First-principles data

When KLi2BaBi2Te2 [P4mm] is calculated with r²SCAN+rVV10, the magnetization M is 0.00 μB per atom.
When Li7MgCu4Ge3Si [R3m, #160] is calculated with r²SCAN+rVV10, the formation energy per atom is -0.29 eV per atom.
We ran r²SCANh on KTaWO6 [P3] (remark: without LO-TO splitting) and found that its highest optical phonon frequency at Γ is 865 cm^-1.
When ScAl2C2 [P-3m1] is calculated with r²SCAN+D4, the formation energy per atom is -0.46 eV per atom.